First-principles data

YCu2Ga5 [Immm, orthorhombic] by r²SCAN → Y-site Vzz 3.91 ×10²¹ V/m², η of the EFG at Y 0.63, Cu-site Vzz 1.06 ×10²¹ V/m², η of the EFG at Cu 0.39, abs(CQ) for Cu 5.61 MHz, maximum copper nuclear quadrupole resonance (NQR) frequency 2.87 MHz
Sr2ZnWO6 (strontium zinc tungstate) [P21/c, monoclinic] by r²SCAN → W–O nearest-neighbor distance 1.92 Å, Zn–O nearest-neighbor distance 2.09 Å, Sr–O nearest-neighbor distance 2.54 Å